Relaxed structures from a DFT study of a Ga vacancy near the interface of pseudomorphic Al0.5Ga0.5N on GaN(0001)

They can include metastable forms and reference structures, such as a clean host or a free molecule. Learned potentials proposed many of the starting structures, and made any amorphous part.

A periodic cell (Al40Ga119N160, charge +3), relaxed in r2SCAN:
319
Lattice="12.7344 0 0 0 11.0283 0 0 0 25.6158" pbc="T T T"
N 3.181 1.838 0.726
N 6.38 1.846 0.727
N 9.548 1.838 0.682
N 12.724 1.845 0.726
N 1.579 4.602 0.674
N 4.786 4.604 0.719
N 7.955 4.592 0.685
N 11.144 4.595 0.73
N 3.185 7.346 0.733
N 6.365 7.346 0.685
N 12.731 7.346 0.685
N 9.551 7.351 0.728
N 1.59 10.095 0.726
N 4.775 10.093 0.68
N 7.96 10.109 0.728
N 11.139 10.107 0.683
Ga 1.557 0.899 1.276
Ga 4.808 0.894 1.261
Ga 7.972 0.918 1.33
Ga 11.127 0.912 1.317
Ga 0.002 3.687 1.341
Ga 3.177 3.724 1.271
Ga 6.373 3.688 1.342
Ga 9.544 3.675 1.323
Ga 1.582 6.432 1.333
Ga 4.783 6.437 1.346
Ga 7.956 6.428 1.325
Ga 11.143 6.434 1.337
Ga 3.187 9.181 1.329
Ga 6.372 9.176 1.321
Ga 9.555 9.188 1.334
Ga 12.718 9.176 1.32
N 1.576 0.908 3.305
N 4.791 0.905 3.296
N 7.959 0.917 3.3
N 11.14 0.914 3.292
N 0.011 3.68 3.31
N 3.18 3.695 3.281
N 6.356 3.68 3.312
N 9.547 3.676 3.293
N 1.594 6.418 3.305
N 4.771 6.42 3.314
N 7.955 6.43 3.295
N 11.143 6.432 3.302
N 3.184 9.188 3.302
N 6.364 9.184 3.296
N 9.551 9.189 3.301
N 12.731 9.184 3.296
Ga 3.185 1.847 3.477
Ga 9.551 1.843 3.904
Ga 6.384 1.851 3.895
Ga 12.714 1.851 3.895
Ga 7.959 4.598 3.922
Ga 11.141 4.596 3.918
Ga 0.001 7.339 3.918
Ga 3.181 7.341 3.919
Ga 6.366 7.339 3.918
Ga 9.549 7.348 3.916
Ga 1.589 10.086 3.895
Ga 4.776 10.087 3.899
Ga 7.961 10.104 3.911
Ga 11.139 10.105 3.915
Ga 1.602 4.587 3.977
Ga 4.761 4.586 3.975
N 6.378 1.854 5.874
N 9.549 1.851 5.873
N 12.719 1.853 5.874
N 1.579 4.61 5.913
N 4.783 4.607 5.917
N 7.955 4.59 5.889
N 11.143 4.589 5.886
N 0.005 7.343 5.885
N 6.36 7.343 5.885
N 3.182 7.369 5.889
N 9.549 7.35 5.884
N 1.601 10.105 5.876
N 4.763 10.107 5.878
N 7.956 10.114 5.884
N 11.143 10.114 5.886
Ga 8.004 0.915 6.519
Ga 11.094 0.916 6.519
Ga 0.017 3.701 6.516
Ga 6.348 3.701 6.519
Ga 9.55 3.688 6.514
Ga 1.61 6.421 6.508
Ga 4.754 6.423 6.51
Ga 7.96 6.427 6.512
Ga 11.138 6.427 6.511
Ga 6.401 9.148 6.514
Ga 12.698 9.148 6.514
Ga 3.182 9.176 6.537
Ga 9.549 9.18 6.516
Ga 1.286 0.759 6.614
Ga 5.076 0.76 6.614
N 3.195 3.548 6.95
N 3.194 3.73 8.148
N 1.577 0.922 8.472
N 4.788 0.922 8.471
N 7.954 0.926 8.473
N 11.144 0.926 8.471
N 6.372 3.675 8.479
N 9.55 3.674 8.471
N 12.728 3.675 8.478
N 7.958 6.438 8.472
N 11.141 6.438 8.473
N 1.595 6.459 8.473
N 4.771 6.46 8.477
N 3.182 9.2 8.486
N 6.369 9.203 8.467
N 9.549 9.197 8.474
N 12.73 9.202 8.467
Ga 3.183 1.683 9.142
Ga 9.55 1.846 9.127
Ga 7.987 4.611 9.122
Ga 11.113 4.609 9.124
Ga 1.44 4.701 9.149
Ga 3.181 7.36 9.14
Ga 6.391 7.373 9.123
Ga 9.549 7.36 9.12
Ga 12.711 7.372 9.122
Ga 4.785 10.065 9.15
Ga 7.967 10.115 9.127
Ga 11.132 10.116 9.124
Ga 6.402 1.86 9.156
Ga 12.694 1.86 9.156
Ga 4.923 4.699 9.15
Ga 1.579 10.064 9.152
N 3.184 1.854 11.027
N 1.602 4.598 11.042
N 4.764 4.596 11.048
N 6.364 1.842 11.08
N 9.552 1.844 11.068
N 12.729 1.841 11.08
N 7.959 4.602 11.065
N 11.141 4.599 11.07
N 0.003 7.359 11.064
N 3.18 7.361 11.078
N 6.367 7.36 11.065
N 9.547 7.356 11.069
N 1.589 10.117 11.079
N 4.775 10.12 11.073
N 7.955 10.113 11.071
N 11.144 10.116 11.066
Ga 1.577 0.923 11.727
Ga 4.786 0.921 11.738
Ga 7.968 0.918 11.725
Ga 11.13 0.916 11.736
Ga 3.181 3.687 11.722
Ga 6.379 3.681 11.725
Ga 9.548 3.679 11.731
Ga 12.723 3.68 11.725
Ga 7.96 6.439 11.729
Ga 11.139 6.441 11.717
Ga 1.589 6.452 11.734
Ga 4.775 6.454 11.723
Ga 3.184 9.198 11.732
Ga 6.373 9.193 11.736
Ga 9.551 9.193 11.717
Ga 12.722 9.193 11.736
N 1.627 0.945 13.652
N 4.739 0.909 13.675
N 7.989 0.943 13.66
N 11.112 0.906 13.683
N 0.034 3.701 13.654
N 3.151 3.661 13.661
N 6.395 3.701 13.654
N 9.519 3.663 13.68
N 1.56 6.417 13.677
N 7.926 6.42 13.679
N 4.806 6.453 13.654
N 11.174 6.457 13.655
N 3.214 9.214 13.662
N 6.334 9.178 13.682
N 9.581 9.214 13.656
N 12.704 9.178 13.682
Ga -0.001 1.845 14.293
Al 3.183 1.844 14.281
Ga 6.37 1.845 14.294
Al 9.55 1.844 14.28
Al 1.591 4.599 14.278
Ga 4.776 4.601 14.293
Al 7.96 4.602 14.277
Ga 11.141 4.604 14.291
Ga 3.185 7.357 14.295
Al 6.368 7.356 14.278
Ga 9.551 7.359 14.29
Al 12.731 7.356 14.278
Ga 1.591 10.114 14.296
Al 4.775 10.113 14.281
Ga 7.962 10.114 14.294
Al 11.14 10.113 14.28
N 3.15 1.825 16.162
N 9.517 1.822 16.164
N 0.03 1.859 16.237
N 6.394 1.859 16.237
N 1.56 4.578 16.16
N 4.802 4.615 16.236
N 7.924 4.579 16.162
N 11.173 4.615 16.236
N 6.332 7.337 16.162
N 12.702 7.336 16.162
N 3.212 7.373 16.238
N 9.579 7.372 16.236
N 1.621 10.132 16.238
N 4.741 10.096 16.164
N 7.987 10.13 16.239
N 11.109 10.094 16.164
Al 1.596 0.926 16.816
Ga 4.766 0.918 16.821
Al 7.963 0.925 16.813
Ga 11.133 0.917 16.819
Al 0.004 3.683 16.813
Ga 3.174 3.675 16.823
Al 6.371 3.683 16.813
Ga 9.541 3.675 16.817
Ga 1.582 6.431 16.819
Al 4.779 6.439 16.813
Ga 7.95 6.432 16.817
Al 11.146 6.439 16.811
Al 3.188 9.198 16.814
Ga 6.358 9.189 16.819
Al 9.555 9.196 16.812
Ga 12.725 9.189 16.819
N 1.627 0.942 18.703
N 7.992 0.942 18.701
N 0.035 3.698 18.701
N 6.4 3.699 18.701
N 4.809 6.455 18.701
N 11.177 6.456 18.699
N 3.217 9.214 18.702
N 9.585 9.213 18.7
N 4.742 0.903 18.773
N 11.111 0.903 18.771
N 3.151 3.659 18.773
N 9.518 3.66 18.769
N 1.559 6.416 18.77
N 7.926 6.417 18.768
N 6.333 9.174 18.771
N 12.703 9.174 18.771
Ga 0.007 1.845 19.344
Al 3.178 1.837 19.346
Ga 6.374 1.845 19.344
Al 9.545 1.838 19.34
Al 1.586 4.594 19.343
Ga 4.782 4.602 19.344
Al 7.954 4.595 19.34
Ga 11.149 4.603 19.341
Ga 3.19 7.359 19.341
Al 6.362 7.351 19.34
Ga 9.557 7.359 19.341
Al 12.728 7.351 19.34
Ga 1.598 10.116 19.345
Al 4.77 10.109 19.343
Ga 7.966 10.116 19.341
Al 11.137 10.108 19.34
N 3.147 1.819 21.24
N 9.514 1.819 21.232
N 1.557 4.575 21.236
N 7.923 4.576 21.231
N 6.331 7.332 21.231
N 12.698 7.332 21.231
N 4.739 10.091 21.237
N 11.106 10.09 21.232
N 0.031 1.856 21.306
N 6.396 1.857 21.306
N 4.804 4.614 21.306
N 11.172 4.614 21.301
N 3.214 7.372 21.301
N 9.581 7.371 21.302
N 1.622 10.129 21.307
N 7.99 10.128 21.302
Al 1.595 0.923 21.872
Ga 4.766 0.915 21.869
Al 7.964 0.922 21.865
Ga 11.131 0.914 21.862
Al 0.001 3.681 21.864
Ga 3.174 3.672 21.868
Al 6.373 3.681 21.864
Ga 9.541 3.673 21.864
Ga 1.582 6.431 21.862
Al 4.779 6.439 21.864
Ga 7.95 6.429 21.864
Al 11.145 6.436 21.866
Al 3.187 9.192 21.866
Ga 6.36 9.184 21.863
Al 9.554 9.193 21.866
Ga 12.722 9.185 21.862
N 1.627 0.94 23.78
N 4.74 0.9 23.844
N 7.995 0.939 23.765
N 11.106 0.898 23.828
N 0.032 3.698 23.763
N 3.149 3.656 23.841
N 6.405 3.699 23.763
N 9.516 3.657 23.829
N 1.556 6.416 23.826
N 7.924 6.413 23.829
N 4.811 6.457 23.764
N 11.177 6.454 23.765
N 3.218 9.207 23.767
N 6.334 9.168 23.828
N 9.585 9.21 23.765
N 12.697 9.168 23.828
Al 3.18 1.838 24.397
Ga 6.38 1.846 24.372
Al 9.548 1.838 24.389
Ga 12.729 1.846 24.372
Al 1.581 4.599 24.382
Ga 4.787 4.604 24.371
Al 7.958 4.595 24.392
Ga 11.144 4.6 24.382
Ga 3.187 7.35 24.383
Al 6.366 7.349 24.392
Al 12.729 7.348 24.392
Ga 9.554 7.354 24.381
Ga 1.593 10.102 24.371
Al 4.774 10.099 24.383
Ga 7.964 10.11 24.38
Al 11.137 10.106 24.39

A periodic cell (Al40Ga119N160, charge +3), relaxed in r2SCAN:
319
Lattice="12.7344 0 0 0 11.0283 0 0 0 25.6158" pbc="T T T"
N -0.001 1.848 0.747
N 9.539 1.842 0.688
N 3.173 1.853 0.707
N 1.563 4.61 0.685
N 7.933 4.597 0.696
N 11.124 4.606 0.731
N 6.34 7.35 0.702
N 9.532 7.361 0.729
N 12.716 7.367 0.688
N 1.586 10.128 0.749
N 4.761 10.118 0.705
N 7.946 10.111 0.735
N 11.129 10.119 0.687
N 6.357 1.843 0.75
N 4.755 4.596 0.753
N 3.173 7.356 0.751
Ga 4.76 0.924 1.334
Ga 7.96 0.92 1.335
Ga 11.128 0.924 1.325
Ga 3.139 3.694 1.304
Ga 6.354 3.681 1.344
Ga 9.527 3.678 1.32
Ga 12.715 3.693 1.328
Ga 1.561 6.444 1.317
Ga 7.939 6.437 1.326
Ga 11.127 6.449 1.331
Ga 3.175 9.198 1.345
Ga 6.351 9.189 1.331
Ga 9.546 9.2 1.336
Ga 12.716 9.204 1.327
Ga 1.593 0.936 1.352
Ga 4.763 6.432 1.353
N 4.754 0.937 3.34
N 7.96 0.914 3.304
N 11.146 0.936 3.3
N 3.096 3.72 3.322
N 6.327 3.673 3.343
N 9.518 3.68 3.294
N 12.701 3.698 3.309
N 7.934 6.436 3.3
N 1.554 6.454 3.303
N 11.121 6.454 3.295
N 3.173 9.188 3.319
N 6.346 9.179 3.31
N 9.548 9.202 3.302
N 12.731 9.222 3.301
N 1.62 0.959 3.359
N 4.746 6.393 3.361
Ga 6.382 1.823 3.917
Ga 9.549 1.844 3.916
Ga 3.199 1.913 3.9
Ga 12.728 1.861 3.916
Ga 4.711 4.543 3.892
Ga 1.508 4.645 3.936
Ga 7.938 4.604 3.913
Ga 11.097 4.621 3.906
Ga 3.155 7.349 3.919
Ga 6.345 7.338 3.928
Ga 9.527 7.365 3.914
Ga 12.695 7.389 3.914
Ga 1.591 10.129 3.924
Ga 4.761 10.104 3.919
Ga 7.951 10.1 3.916
Ga 11.134 10.129 3.923
N 6.414 1.796 5.886
N 9.57 1.841 5.881
N 0.056 1.931 5.883
N 7.936 4.592 5.882
N 11.122 4.625 5.87
N 3.121 7.282 5.888
N 6.3 7.275 5.898
N 9.518 7.361 5.879
N 12.711 7.388 5.876
N 4.753 10.088 5.888
N 7.947 10.076 5.883
N 11.154 10.143 5.887
N 1.627 10.185 5.896
N 3.356 2.179 6.044
N 4.553 4.271 6.044
Ga 0.064 3.814 6.437
Ga 1.499 6.321 6.439
Ga 8.018 0.873 6.525
Ga 11.172 0.956 6.517
Ga 9.567 3.674 6.512
Ga 7.946 6.429 6.528
Ga 11.113 6.462 6.505
Ga 6.365 9.146 6.52
Ga 0.008 9.223 6.513
Ga 3.156 9.165 6.529
Ga 9.562 9.194 6.518
Ga 4.91 0.841 6.561
Ga 1.569 0.98 6.565
Ga 6.48 3.577 6.56
Ga 4.694 6.423 6.569
N 3.725 3.356 6.692
N 3.485 3.494 7.986
N 0.023 3.679 8.418
N 1.595 6.417 8.418
N 1.604 0.918 8.478
N 4.827 0.872 8.474
N 7.986 0.9 8.474
N 11.169 0.928 8.465
N 6.419 3.641 8.477
N 9.565 3.665 8.462
N 4.771 6.418 8.481
N 7.966 6.423 8.474
N 11.144 6.435 8.462
N 0.012 9.2 8.462
N 3.186 9.168 8.473
N 6.379 9.166 8.467
N 9.566 9.188 8.471
Ga 3.221 1.736 9.074
Ga 0.004 1.844 9.119
Ga 6.413 1.803 9.148
Ga 9.572 1.829 9.121
Ga 4.873 4.607 9.077
Ga 8.003 4.599 9.132
Ga 11.122 4.604 9.104
Ga 3.173 7.34 9.122
Ga 6.391 7.345 9.127
Ga 9.554 7.356 9.121
Ga 12.713 7.379 9.1
Ga 1.596 10.088 9.127
Ga 4.793 10.054 9.132
Ga 7.974 10.09 9.124
Ga 11.149 10.117 9.114
Ga 1.387 4.716 9.175
N 3.2 1.853 10.995
N 1.607 4.589 11.04
N 4.765 4.572 11.001
N 0.012 7.348 11.044
N 0.006 1.839 11.056
N 6.377 1.825 11.073
N 9.562 1.834 11.062
N 7.968 4.591 11.064
N 11.152 4.589 11.05
N 3.18 7.342 11.058
N 6.37 7.341 11.062
N 9.553 7.345 11.066
N 1.599 10.108 11.064
N 4.781 10.101 11.062
N 7.96 10.097 11.069
N 11.152 10.108 11.057
Ga 1.6 0.921 11.695
Ga 4.785 0.91 11.714
Ga 7.977 0.906 11.719
Ga 11.146 0.911 11.722
Ga 3.196 3.664 11.709
Ga 6.378 3.666 11.703
Ga 9.557 3.667 11.725
Ga 12.725 3.661 11.722
Ga 1.594 6.448 11.733
Ga 4.777 6.425 11.697
Ga 7.965 6.429 11.727
Ga 11.148 6.432 11.707
Ga 0.001 9.189 11.72
Ga 3.189 9.187 11.715
Ga 6.373 9.18 11.729
Ga 9.56 9.186 11.713
N 1.632 0.939 13.633
N 0.036 3.694 13.648
N 6.396 3.694 13.639
N 4.806 6.44 13.635
N 11.178 6.449 13.646
N 3.217 9.202 13.65
N 4.741 0.9 13.661
N 7.994 0.934 13.655
N 11.118 0.9 13.673
N 3.154 3.655 13.651
N 9.524 3.656 13.674
N 1.562 6.409 13.671
N 7.93 6.412 13.676
N 6.337 9.168 13.677
N 9.586 9.206 13.652
N 12.708 9.169 13.671
Ga 0.007 1.834 14.284
Al 3.186 1.835 14.269
Ga 6.37 1.836 14.281
Al 9.555 1.836 14.274
Al 1.595 4.592 14.271
Ga 4.779 4.592 14.284
Al 7.96 4.593 14.269
Ga 11.144 4.597 14.288
Ga 3.19 7.349 14.286
Al 6.368 7.347 14.269
Al -0.001 7.351 14.273
Ga 9.555 7.352 14.286
Ga 1.596 10.109 14.281
Al 4.777 10.106 14.27
Ga 7.963 10.105 14.289
Al 11.145 10.107 14.272
N 3.15 1.82 16.154
N 9.518 1.818 16.16
N 0.031 1.855 16.23
N 6.394 1.855 16.229
N 1.56 4.574 16.155
N 4.802 4.61 16.23
N 7.923 4.573 16.156
N 11.172 4.612 16.234
N 6.33 7.33 16.156
N 12.701 7.332 16.158
N 3.212 7.368 16.231
N 9.579 7.368 16.234
N 1.621 10.128 16.229
N 4.74 10.091 16.156
N 7.987 10.124 16.236
N 11.11 10.089 16.159
Al 1.596 0.922 16.809
Ga 4.766 0.914 16.814
Al 7.962 0.921 16.808
Ga 11.134 0.913 16.814
Al 0.004 3.678 16.809
Ga 3.174 3.67 16.817
Al 6.37 3.678 16.809
Ga 9.54 3.67 16.814
Ga 1.582 6.428 16.815
Al 4.778 6.435 16.81
Ga 7.948 6.427 16.813
Al 11.146 6.436 16.81
Al 3.187 9.194 16.807
Ga 6.356 9.184 16.814
Al 9.554 9.192 16.81
Ga 12.726 9.186 16.814
N 1.623 0.941 18.699
N 7.988 0.941 18.699
N 0.031 3.698 18.7
N 6.396 3.697 18.699
N 4.804 6.453 18.7
N 11.173 6.455 18.7
N 3.214 9.211 18.698
N 9.581 9.212 18.7
N 4.738 0.902 18.769
N 11.107 0.903 18.769
N 3.147 3.659 18.771
N 9.513 3.66 18.769
N 1.556 6.416 18.77
N 7.921 6.416 18.768
N 6.329 9.172 18.769
N 12.699 9.174 18.769
Ga 0.004 1.844 19.342
Al 3.175 1.837 19.343
Ga 6.369 1.844 19.343
Al 9.541 1.837 19.34
Al 1.582 4.594 19.343
Ga 4.778 4.601 19.344
Al 7.948 4.594 19.341
Ga 11.145 4.601 19.341
Ga 3.187 7.359 19.343
Al 6.357 7.351 19.342
Ga 9.552 7.358 19.341
Al 12.725 7.352 19.341
Ga 1.596 10.116 19.343
Al 4.765 10.108 19.342
Ga 7.961 10.115 19.341
Al 11.133 10.109 19.34
N 3.142 1.821 21.239
N 9.507 1.82 21.235
N 1.549 4.579 21.238
N 7.913 4.577 21.236
N 6.322 7.335 21.237
N 12.691 7.337 21.235
N 4.732 10.093 21.238
N 11.1 10.093 21.235
N 0.025 1.86 21.306
N 6.389 1.859 21.308
N 4.797 4.616 21.309
N 11.165 4.617 21.305
N 3.207 7.375 21.308
N 9.572 7.373 21.305
N 1.617 10.132 21.308
N 7.98 10.131 21.306
Al 1.589 0.926 21.872
Ga 4.759 0.917 21.871
Al 7.954 0.925 21.87
Ga 11.127 0.918 21.866
Ga 3.166 3.675 21.869
Al 6.362 3.681 21.872
Ga 9.532 3.675 21.866
Al 12.728 3.682 21.868
Ga 1.575 6.435 21.866
Al 4.77 6.439 21.872
Ga 7.94 6.431 21.868
Al 11.137 6.44 21.867
Al 3.18 9.197 21.874
Ga 6.35 9.188 21.869
Al 9.546 9.197 21.867
Ga 12.718 9.191 21.867
N 1.62 0.947 23.777
N 4.73 0.905 23.843
N 7.983 0.944 23.774
N 11.101 0.907 23.835
N 0.022 3.701 23.771
N 3.136 3.662 23.842
N 6.387 3.7 23.777
N 9.502 3.663 23.834
N 1.546 6.423 23.836
N 7.91 6.418 23.837
N 4.797 6.456 23.777
N 11.166 6.461 23.769
N 3.209 9.216 23.78
N 6.32 9.173 23.84
N 9.576 9.218 23.769
N 12.692 9.181 23.835
Al 3.171 1.843 24.4
Ga 6.362 1.844 24.391
Al 9.538 1.842 24.394
Ga 12.73 1.846 24.388
Al 1.572 4.603 24.387
Ga 4.767 4.602 24.389
Al 7.942 4.599 24.398
Ga 11.131 4.605 24.38
Ga 3.177 7.359 24.391
Al 6.35 7.354 24.401
Ga 9.541 7.362 24.381
Al 12.718 7.361 24.393
Ga 1.586 10.121 24.391
Al 4.763 10.113 24.404
Ga 7.953 10.115 24.385
Al 11.129 10.116 24.394

A periodic cell (Al40Ga119N160, charge +3), relaxed in r2SCAN:
319
Lattice="12.7344 0 0 0 11.0283 0 0 0 25.6158" pbc="T T T"
N 3.181 1.809 0.683
N 6.365 1.833 0.75
N 9.548 1.827 0.696
N 1.596 4.575 0.705
N 7.951 4.577 0.705
N 0.002 7.331 0.696
N 3.185 7.335 0.745
N 6.36 7.331 0.696
N 9.552 7.34 0.734
N 1.591 10.094 0.731
N 4.775 10.092 0.685
N 7.959 10.1 0.734
N 11.141 10.098 0.689
N 0.004 1.833 0.75
N 4.769 4.578 0.752
N 11.149 4.579 0.751
Ga 1.595 0.901 1.328
Ga 4.77 0.895 1.315
Ga 7.964 0.91 1.341
Ga 11.136 0.904 1.328
Ga 3.178 3.632 1.303
Ga 9.545 3.66 1.338
Ga 1.588 6.414 1.329
Ga 4.778 6.42 1.342
Ga 7.956 6.418 1.329
Ga 11.144 6.423 1.341
Ga 3.188 9.181 1.327
Ga 6.365 9.172 1.32
Ga 9.555 9.181 1.336
Ga 12.725 9.172 1.32
Ga 0.01 3.67 1.354
Ga 6.365 3.67 1.353
N 1.591 0.889 3.31
N 4.775 0.887 3.302
N 7.953 0.916 3.312
N 11.146 0.914 3.305
N 3.181 3.582 3.32
N 9.547 3.67 3.318
N 1.602 6.396 3.333
N 4.764 6.399 3.34
N 7.957 6.417 3.302
N 11.142 6.419 3.31
N 3.185 9.176 3.293
N 6.367 9.164 3.294
N 9.552 9.182 3.303
N 12.729 9.164 3.294
N 0.04 3.681 3.363
N 6.33 3.68 3.363
Ga 3.184 1.749 3.942
Ga 0.005 1.822 3.916
Ga 6.358 1.822 3.916
Ga 9.551 1.828 3.927
Ga 1.662 4.565 3.9
Ga 4.705 4.565 3.891
Ga 7.951 4.59 3.932
Ga 11.148 4.589 3.928
Ga 6.374 7.333 3.914
Ga 9.549 7.344 3.919
Ga 12.728 7.332 3.913
Ga 3.182 7.355 3.911
Ga 1.583 10.072 3.907
Ga 4.782 10.073 3.911
Ga 7.958 10.097 3.911
Ga 11.142 10.098 3.915
N 0.08 1.837 5.884
N 6.283 1.837 5.883
N 9.55 1.836 5.891
N 7.899 4.584 5.902
N 11.199 4.583 5.9
N 0.004 7.334 5.882
N 6.361 7.335 5.882
N 9.549 7.34 5.887
N 3.182 7.389 5.88
N 1.589 10.099 5.872
N 4.775 10.1 5.874
N 7.955 10.11 5.877
N 11.144 10.11 5.879
N 1.976 4.559 6.044
N 4.385 4.562 6.044
Ga 1.721 0.925 6.44
Ga 4.641 0.927 6.438
Ga 7.94 0.913 6.516
Ga 11.159 0.913 6.516
Ga 9.549 3.668 6.521
Ga 7.96 6.431 6.531
Ga 11.138 6.43 6.531
Ga 3.182 9.227 6.515
Ga 6.374 9.208 6.514
Ga 9.549 9.19 6.517
Ga 12.726 9.206 6.514
Ga 0.011 3.619 6.568
Ga 6.352 3.619 6.568
Ga 1.605 6.569 6.56
Ga 4.76 6.57 6.561
N 3.182 4.3 6.692
N 3.182 4.022 7.988
N 1.599 0.944 8.42
N 4.765 0.945 8.417
N 7.949 0.936 8.465
N 11.149 0.935 8.463
N 6.364 3.685 8.479
N 9.549 3.688 8.466
N 12.733 3.685 8.479
N 7.958 6.444 8.476
N 11.14 6.444 8.478
N 1.585 6.494 8.474
N 4.778 6.495 8.477
N 3.182 9.215 8.468
N 6.374 9.21 8.463
N 9.549 9.203 8.47
N 12.725 9.209 8.463
Ga 6.367 1.838 9.118
Ga 9.55 1.848 9.112
Ga 12.729 1.838 9.119
Ga 7.978 4.615 9.125
Ga 11.12 4.614 9.128
Ga 1.521 4.672 9.072
Ga 4.842 4.671 9.074
Ga 3.18 7.395 9.149
Ga 6.4 7.389 9.133
Ga 9.548 7.37 9.125
Ga 12.7 7.389 9.133
Ga 1.573 10.098 9.111
Ga 4.791 10.1 9.107
Ga 7.966 10.126 9.12
Ga 11.132 10.127 9.118
Ga 3.183 1.614 9.17
N 3.184 1.858 11.038
N 1.612 4.601 10.994
N 4.752 4.599 11
N 4.775 10.129 11.048
N -0.001 1.843 11.055
N 6.359 1.844 11.055
N 9.551 1.848 11.055
N 7.957 4.605 11.06
N 11.141 4.602 11.065
N 0.001 7.364 11.065
N 3.179 7.369 11.073
N 6.367 7.364 11.065
N 9.547 7.36 11.069
N 1.588 10.126 11.054
N 7.955 10.118 11.065
N 11.143 10.12 11.059
Ga 1.571 0.925 11.722
Ga 4.791 0.923 11.733
Ga 7.964 0.927 11.71
Ga 11.133 0.925 11.721
Ga 0.002 3.684 11.695
Ga 3.18 3.696 11.708
Ga 6.365 3.684 11.695
Ga 9.547 3.68 11.724
Ga 1.588 6.445 11.714
Ga 4.775 6.447 11.703
Ga 7.959 6.442 11.727
Ga 11.138 6.443 11.717
Ga 3.183 9.212 11.715
Ga 6.367 9.202 11.726
Ga 9.55 9.2 11.714
Ga 12.727 9.202 11.726
N 1.625 0.945 13.648
N 7.987 0.945 13.649
N 0.037 3.702 13.633
N 6.391 3.702 13.633
N 4.805 6.451 13.638
N 3.214 9.216 13.65
N 4.74 0.909 13.671
N 11.112 0.908 13.672
N 3.151 3.663 13.65
N 9.518 3.663 13.673
N 1.56 6.414 13.661
N 7.926 6.421 13.676
N 11.173 6.457 13.653
N 6.332 9.179 13.674
N 9.581 9.216 13.653
N 12.705 9.179 13.675
Al 3.182 1.845 14.272
Ga 6.37 1.848 14.284
Al 9.55 1.843 14.271
Ga 12.733 1.848 14.284
Al 1.591 4.599 14.268
Ga 4.776 4.601 14.284
Al 7.957 4.601 14.267
Ga 11.144 4.601 14.281
Ga 3.184 7.356 14.28
Al 6.366 7.356 14.269
Ga 9.551 7.36 14.288
Al 12.733 7.356 14.269
Ga 1.592 10.114 14.29
Al 4.774 10.113 14.275
Ga 7.96 10.116 14.287
Al 11.141 10.115 14.273
N 3.149 1.823 16.155
N 9.517 1.82 16.158
N 0.03 1.858 16.23
N 6.395 1.858 16.23
N 1.559 4.576 16.153
N 4.802 4.613 16.229
N 7.922 4.576 16.155
N 11.173 4.612 16.23
N 6.331 7.334 16.156
N 12.703 7.334 16.156
N 3.212 7.37 16.227
N 9.579 7.37 16.235
N 1.621 10.129 16.234
N 4.74 10.093 16.16
N 7.987 10.128 16.234
N 11.109 10.092 16.16
Al 1.596 0.924 16.81
Ga 4.766 0.917 16.815
Al 7.963 0.923 16.809
Ga 11.133 0.915 16.814
Al 0.004 3.68 16.809
Ga 3.174 3.673 16.817
Al 6.371 3.68 16.809
Ga 9.541 3.672 16.812
Ga 1.583 6.429 16.814
Al 4.779 6.437 16.808
Ga 7.949 6.428 16.813
Al 11.147 6.436 16.808
Al 3.187 9.194 16.809
Ga 6.358 9.186 16.814
Al 9.554 9.194 16.81
Ga 12.724 9.186 16.815
N 1.626 0.937 18.7
N 7.992 0.938 18.7
N 0.034 3.694 18.699
N 6.4 3.694 18.7
N 4.809 6.45 18.699
N 11.177 6.45 18.699
N 3.217 9.207 18.699
N 9.584 9.208 18.701
N 4.742 0.898 18.77
N 11.11 0.899 18.769
N 3.151 3.655 18.77
N 9.518 3.656 18.768
N 1.559 6.411 18.768
N 7.926 6.411 18.768
N 6.334 9.168 18.769
N 12.702 9.168 18.77
Ga 0.006 1.84 19.342
Al 3.178 1.832 19.343
Ga 6.374 1.84 19.343
Al 9.545 1.833 19.341
Al 1.586 4.589 19.343
Ga 4.782 4.597 19.343
Al 7.954 4.589 19.341
Ga 11.149 4.596 19.342
Al 6.362 7.345 19.341
Al 12.729 7.345 19.341
Ga 3.19 7.353 19.342
Ga 9.557 7.353 19.341
Ga 1.598 10.11 19.341
Al 4.77 10.103 19.34
Ga 7.966 10.111 19.342
Al 11.137 10.104 19.341
N 3.147 1.811 21.238
N 9.515 1.812 21.237
N 1.556 4.567 21.238
N 7.923 4.567 21.237
N 6.331 7.323 21.236
N 12.698 7.323 21.236
N 4.739 10.082 21.235
N 11.107 10.083 21.236
N 0.03 1.85 21.306
N 6.398 1.851 21.306
N 4.806 4.606 21.308
N 11.173 4.606 21.307
N 3.214 7.362 21.307
N 9.581 7.363 21.306
N 1.622 10.12 21.306
N 7.989 10.121 21.306
Al 1.593 0.914 21.868
Ga 4.768 0.907 21.865
Al 7.963 0.915 21.871
Ga 11.133 0.908 21.868
Al 0.003 3.672 21.872
Ga 3.174 3.664 21.868
Al 6.371 3.672 21.872
Ga 9.541 3.665 21.871
Ga 1.582 6.421 21.869
Al 4.779 6.428 21.871
Ga 7.95 6.42 21.869
Al 11.146 6.427 21.871
Al 3.187 9.184 21.868
Ga 6.359 9.177 21.866
Al 9.554 9.186 21.868
Ga 12.724 9.177 21.866
N 1.623 0.929 23.771
N 4.744 0.888 23.835
N 7.993 0.932 23.775
N 11.109 0.892 23.838
N 3.149 3.644 23.841
N 9.516 3.648 23.841
N 0.036 3.687 23.777
N 6.401 3.688 23.777
N 1.558 6.4 23.84
N 4.809 6.441 23.776
N 7.924 6.401 23.839
N 11.178 6.441 23.775
N 3.218 9.198 23.772
N 6.334 9.157 23.834
N 9.586 9.201 23.77
N 12.698 9.157 23.835
Ga 0.003 1.832 24.39
Al 3.181 1.819 24.386
Ga 6.372 1.832 24.39
Al 9.548 1.828 24.4
Al 1.589 4.582 24.399
Ga 4.779 4.586 24.388
Al 7.955 4.582 24.404
Ga 11.147 4.586 24.393
Ga 3.187 7.342 24.387
Al 6.364 7.338 24.398
Ga 9.555 7.345 24.385
Al 12.731 7.338 24.398
Ga 1.593 10.099 24.38
Al 4.775 10.095 24.391
Ga 7.963 10.102 24.384
Al 11.139 10.098 24.395
